First-principles data

With transition-state theory on rev-vdW-DF2//r2SCAN+rVV10, we obtain for MoF6 adsorbed on a full inhibitor layer of butanal (bound by butanal → C4H7O* + ½ H2; 5.6 per nm²) on bare TiN(100) slab (10 Pa gas pressure, 1.78 nm² cell) (remark: not checked against measurements; it binds more strongly between the inhibitors; the adsorbed precursor is ionized, so this holds only at about one per cell; with estimated vibrations) a log10 of the equilibrium site occupancy (fraction of sites) by the intact molecule at 400 °C, neglecting reactions of -4.1.

With transition-state theory on rev-vdW-DF2//r2SCAN+rVV10, we obtain for HfCl4 adsorbed on a full inhibitor layer of pivalic acid (bound by tBuCOOH + OH* → C5H9O2* + H2O; 2.8 per nm²) on amorphous SiO2 with 4.1 OH/nm² (10 Pa gas pressure, 1.45 nm² cell) (remark: not checked against measurements; one patch of a glass that a learned potential made; the slab has a lower form; with estimated vibrations) a log10 of the equilibrium site occupancy (fraction of sites) by the intact molecule at 250 °C, neglecting reactions of -6.2.